{"compound": "SiH2Cl2 adsorbed on bare Ni(100)", "system": "coverage 1.04 per nm², reacted: split into SiH (on Ni), H (on Ni) and 2 × Cl (on Ni), 1 Si-H and 2 Si-Cl bonds opened", "method": "rev-vdW-DF2", "remark": "the same calculation in r2SCAN+rVV10 missed its lab check; other products may be lower", "reactive adsorption energy relative to the gas-phase molecule (negative = exothermic) [eV]": -3.97}
{"compound": "SiH2Cl2/GaAs(110)-(OH,H) with one OH on every top Ga and one H on every top As", "system": "coverage 0.74 per nm², reacted: split into SiOH3Cl (with OH from the surface, unbound) and Cl (on Ga), 1 Si-Cl bond opened", "method": "HSE06-D3//r²SCAN+rVV10", "remark": "not checked against measurements; the surface is metastable, as it has a lower form; other products may be lower", "reactive adsorption energy relative to the gas-phase molecule (negative = exothermic) [eV]": -1.82}
{"compound": "InMe3 adsorbed on GaN(10-10), with one F on each top Ga and one H on each top N", "system": "coverage 1.01 per nm², reacted: split into InC2H6F (with F from the surface, on F) and CH3 (on Ga), 1 In-C bond opened", "method": "r²SCAN+rVV10", "remark": "not checked against measurements; other products may be lower", "reactive adsorption energy relative to the gas-phase molecule (negative = exothermic) [eV]": -1.96}
{"compound": "EtOH adsorbed on bare diamond(100), with symmetric dimers (2×1)", "system": "coverage 0.99 per nm², reacted: split into C2H5O (on C) and H (on C), 1 O-H bond opened", "method": "ωB97M-V//r²SCAN+rVV10", "remark": "the same calculation in r2SCAN+rVV10 missed its lab check; other products may be lower", "reactive adsorption energy relative to the gas-phase molecule (negative = exothermic) [eV]": -3.64}
{"compound": "acetylacetone (enol) adsorbed on bare tetragonal SrTiO3(001), SrO-ended", "system": "coverage 0.83 per nm², reacted: split into C5H7O2 (on Sr) and H (on O), 1 O-H bond opened", "method": "ωB97M-V//r²SCAN+rVV10", "remark": "the real surface's reconstruction is left out; other products may be lower", "reactive adsorption energy relative to the gas-phase molecule (negative = exothermic) [eV]": -2.63}
{"compound": "XeF2 at the CH3-terminated Si(111) surface, one CH3 per topmost Si", "system": "coverage 0.87 per nm², reacted: split into Xe (unbound), CH3F (with CH3 from the surface, unbound) and F (on Si), 2 Xe-F bonds opened", "method": "r²SCAN+rVV10", "remark": "not checked against measurements; other products may be lower", "reactive adsorption energy relative to the gas-phase molecule (negative = exothermic) [eV]": -4.73}
{"compound": "SiH2I2 adsorbate on the clean (111) surface of platinum", "system": "coverage 0.94 per nm², reacted: split into SiH (on Pt), H (on Pt) and 2 × I (on Pt), 1 Si-H and 2 I-Si bonds opened", "method": "rev-vdW-DF2", "remark": "the same calculation in r2SCAN+rVV10 missed its lab check", "reactive adsorption energy relative to the gas-phase molecule (negative = exothermic) [eV]": -4.44}
{"compound": "SiH2(NEt2)2 adsorbed on bare bixbyite In2O3(111)", "system": "coverage 0.56 per nm², reacted: split into SiC8H21N2 (on O) and H (on O), 1 Si-H bond opened", "method": "RPBE-D3//r²SCAN+rVV10", "remark": "not checked against measurements; electrons probably enter the slab's conduction band, so it's sensitive to the cell and method; other products may be lower", "reactive adsorption energy relative to the gas-phase molecule (negative = exothermic) [eV]": -2.55}
{"compound": "atomic N adsorbate on a bare monoclinic WO3(001) slab", "system": "coverage 0.92 per nm², reacted: NO (with O from the surface, on W)", "method": "RPBE-D3//r²SCAN+rVV10", "remark": "not checked against measurements; other products may be lower", "reactive adsorption energy relative to the gas-phase molecule (negative = exothermic) [eV]": -2.08}
{"compound": "NH2 on β-Si3N4(0001) (6.0 Si-H/nm², 6.0 NH/nm²)", "system": "coverage 0.67 per nm², reacted: its N on 1 Si, H came loose from the slab, and in the surface 1 Si-H bond opened", "method": "HSE06-D3//r²SCAN+rVV10", "remark": "not checked against measurements; other products may be lower", "reactive adsorption energy relative to the gas-phase molecule (negative = exothermic) [eV]": -0.91}
{"compound": "InMe3/Ru(10-10) adsorption system with no coadsorbates", "system": "coverage 1.09 per nm², reacted: split into InCH3 (on Ru) and 2 × CH3 (on Ru), 2 In-C bonds opened", "method": "vdW-DF2", "remark": "the same calculation in r2SCAN+rVV10 missed its lab check", "reactive adsorption energy relative to the gas-phase molecule (negative = exothermic) [eV]": -2.99}
{"compound": "SiMe3Cl adsorbed on bare monoclinic ZrO2(001)", "system": "coverage 0.93 per nm², reacted: split into SiC3H9 (on O) and Cl (on Zr), 1 Si-Cl bond opened", "method": "HSE06-D3//r²SCAN+rVV10", "remark": "not checked against measurements; the surface is metastable, as it has a lower form; other products may be lower", "reactive adsorption energy relative to the gas-phase molecule (negative = exothermic) [eV]": -3.27}
{"compound": "XeF2 adsorbed on amine-functionalized monoclinic HfO2(001) with bridging NH2 and bridging OH at 3.8 and 3.8 per nm², respectively", "system": "coverage 0.95 per nm², reacted: split into Xe (unbound) and 2 × F (on Hf), 2 Xe-F bonds opened", "method": "RPBE-D3//r²SCAN+rVV10", "remark": "not checked against measurements; the surface is metastable, as it has a lower form; other products may be lower", "reactive adsorption energy relative to the gas-phase molecule (negative = exothermic) [eV]": -3.04}
{"compound": "MoCl5 adsorbed on bare rutile-phase SnO2(110)", "system": "coverage 0.78 per nm², reacted: split into MoCl3 (on O and Sn) and 2 × Cl (on Sn), 2 Mo-Cl bonds opened", "method": "rev-vdW-DF2//r²SCAN+rVV10", "remark": "not checked against measurements; depends on the slab's thickness; other products may be lower", "reactive adsorption energy relative to the gas-phase molecule (negative = exothermic) [eV]": -2.89}
{"compound": "GeH4 on rutile TiO2(110) with a fluorinated surface of 5.2 terminal and 5.2 bridging F per nm²", "system": "coverage 0.87 per nm², reacted: split into GeH2F2 (with F2 from the surface, unbound) and H2 (unbound), 2 Ge-H bonds opened and 1 H-H bond formed", "method": "rev-vdW-DF2//r²SCAN+rVV10", "remark": "not checked against measurements; electrons probably enter the slab's conduction band, so it's sensitive to the cell and method; depends on the slab's thickness; the surface is metastable, as it has a lower form; other products may be lower", "reactive adsorption energy relative to the gas-phase molecule (negative = exothermic) [eV]": -1.08}
{"compound": "CF2 on α-quartz SiO2(10-10) hydroxylated with 7.6 vicinal ≡Si–OH per nm²", "system": "coverage 0.76 per nm², reacted: CHOF2 (with OH from the surface, on Si)", "method": "r²SCAN+rVV10", "remark": "this method missed its lab check; other products may be lower", "reactive adsorption energy relative to the gas-phase molecule (negative = exothermic) [eV]": -1.23}
{"compound": "Si(CH3)3Cl(ads) on clean Nb(110)", "system": "coverage 0.81 per nm², reacted: split into SiC3H9 (on Nb) and Cl (on Nb), 1 Si-Cl bond opened", "method": "r²SCAN+rVV10", "remark": "this method missed its lab check; other products may be lower", "reactive adsorption energy relative to the gas-phase molecule (negative = exothermic) [eV]": -2.93}
{"compound": "In(CH3)3* on clean TiC(100)", "system": "coverage 0.82 per nm², reacted: split into InC2H6 (on C) and CH3 (on C and Ti), 1 In-C bond opened", "method": "r²SCAN+rVV10", "remark": "this method missed its lab check; other products may be lower", "reactive adsorption energy relative to the gas-phase molecule (negative = exothermic) [eV]": -1.92}
{"compound": "InMe3/Re(0001) adsorption system with no coadsorbates", "system": "coverage 0.95 per nm², reacted: split into InCH3 (on Re) and 2 × CH3 (on Re), 2 In-C bonds opened", "method": "r²SCAN+rVV10", "remark": "this method missed its lab check", "reactive adsorption energy relative to the gas-phase molecule (negative = exothermic) [eV]": -4.25}
{"compound": "adsorbed SiH2I2 on clean In0.5Ga0.5As(110)", "system": "coverage 0.69 per nm², reacted: split into SiH2I (on As) and I (on In), 1 I-Si bond opened", "method": "rev-vdW-DF2//r²SCAN+rVV10", "remark": "the same calculation in r2SCAN+rVV10 missed its lab check; the alloy is an ordered stand-in; other products may be lower", "reactive adsorption energy relative to the gas-phase molecule (negative = exothermic) [eV]": -1.57}
{"compound": "Si2Cl6 adsorbed on fluorinated bixbyite Y2O3(111) with 3.1 bridging F per nm²", "system": "coverage 0.52 per nm², reacted: split into Si2Cl5 (on O and Y) and Cl (on Y), 1 Si-Cl bond opened", "method": "r²SCAN+rVV10", "remark": "not checked against measurements; other products may be lower", "reactive adsorption energy relative to the gas-phase molecule (negative = exothermic) [eV]": -4.63}
{"compound": "ZnEt2 adsorbed on clean IrO2(110)", "system": "coverage 0.83 per nm², reacted: split into ZnC2H5 (on Ir and O) and C2H5 (on Ir), 1 Zn-C bond opened", "method": "r²SCAN+rVV10", "remark": "this method missed its lab check; the thin slab distorts; other products may be lower", "reactive adsorption energy relative to the gas-phase molecule (negative = exothermic) [eV]": -4.28}
{"compound": "tantalum(V) dimethylamide adsorbed on the bare (0001) surface of Ti", "system": "coverage 0.84 per nm², reacted: split into TaC8H25N4 (on Ti), C2H4N (on Ti) and H (on Ti), 1 Ta-N and 2 C-H bonds opened and 1 Ta-H bond formed", "method": "vdW-DF2", "remark": "the same calculation in r2SCAN+rVV10 missed its lab check; other products may be lower", "reactive adsorption energy relative to the gas-phase molecule (negative = exothermic) [eV]": -4.00}
{"compound": "MoCl5 adsorbed on bare Ta(110)", "system": "coverage 0.81 per nm², reacted: split into Mo (on Ta) and 5 × Cl (on Ta), 5 Mo-Cl bonds opened", "method": "rev-vdW-DF2", "remark": "the same calculation in r2SCAN+rVV10 missed its lab check; other products may be lower", "reactive adsorption energy relative to the gas-phase molecule (negative = exothermic) [eV]": -9.75}
{"compound": "GaEt3 adsorbed on bare AlN(10-10)", "system": "coverage 1.08 per nm², reacted: split into GaC4H10 (on Al and N) and C2H5 (on Al), 1 Ga-C bond opened", "method": "rev-vdW-DF2//r²SCAN+rVV10", "remark": "not checked against measurements; other products may be lower", "reactive adsorption energy relative to the gas-phase molecule (negative = exothermic) [eV]": -2.75}
{"compound": "hexafluoroacetylacetone (enol) adsorbed on bare MgO(100)", "system": "coverage 0.71 per nm², reacted: split into C5HO2F6 (on Mg) and H (on O), 1 O-H bond opened", "method": "rev-vdW-DF2//r²SCAN+rVV10", "remark": "not checked against measurements; other products may be lower", "reactive adsorption energy relative to the gas-phase molecule (negative = exothermic) [eV]": -1.67}
{"compound": "SiH2Cl2 on amorphous Ta2O5 with 4.7 OH/nm²", "system": "coverage 0.79 per nm², reacted: split into SiH2Cl (on O) and Cl (on Ta), 1 Si-Cl bond opened", "method": "rev-vdW-DF2//r²SCAN+rVV10", "remark": "not checked against measurements; one small patch, and a learned potential made the glass; the surface is metastable, as it has a lower form; other products may be lower", "reactive adsorption energy relative to the gas-phase molecule (negative = exothermic) [eV]": -1.67}
{"compound": "SiH2Cl2 on rutile GeO2(110) with a fluorinated surface of 5.6 terminal and 5.6 bridging F per nm²", "system": "coverage 0.93 per nm², reacted: split into SiHFCl2 (with F from the surface, unbound) and H (on Ge), 1 Si-H bond opened", "method": "r²SCAN+rVV10", "remark": "not checked against measurements; depends on the slab's thickness; other products may be lower", "reactive adsorption energy relative to the gas-phase molecule (negative = exothermic) [eV]": -1.27}
{"compound": "trisilylamine adsorbed on hydroxylated wurtzite ZnO(0001), with 5.6 bridging OH per nm²", "system": "coverage 0.92 per nm², reacted: split into Si3NH8 (on O and Zn) and H (on Zn), 2 Si-H bonds opened and 1 Si-H bond formed", "method": "HSE06-D3//r²SCAN+rVV10", "remark": "not checked against measurements; the slab has an unscreened polarization field; other products may be lower", "reactive adsorption energy relative to the gas-phase molecule (negative = exothermic) [eV]": -2.87}
{"compound": "Sn(NMe2)4 adsorbed on Ge(100)-(2×1), with one OH and one H on each dimer, and every OH on the same side of the row", "system": "coverage 0.78 per nm², reacted: SnC8H25N4O (with OH from the surface, on Ge)", "method": "ωB97M-V//r²SCAN+rVV10", "remark": "not checked against measurements; other products may be lower", "reactive adsorption energy relative to the gas-phase molecule (negative = exothermic) [eV]": -1.44}
{"compound": "TaCl5 on the clean TiN(111) surface, Ti-terminated", "system": "coverage 1.08 per nm², reacted: split into TaCl3 (on Ti) and 2 × Cl (on Ti), 2 Ta-Cl bonds opened", "method": "vdW-DF2", "remark": "the same calculation in r2SCAN+rVV10 missed its lab check; other products may be lower", "reactive adsorption energy relative to the gas-phase molecule (negative = exothermic) [eV]": -6.76}
{"compound": "MeOH adsorbed on bare amorphous Al2O3", "system": "coverage 0.90 per nm², reacted: split into CH3O (on Al) and H (on O), 1 O-H bond opened", "method": "RPBE-D3//r²SCAN+rVV10", "remark": "not checked against measurements; one small patch, and a learned potential made the glass; other products may be lower", "reactive adsorption energy relative to the gas-phase molecule (negative = exothermic) [eV]": -1.87}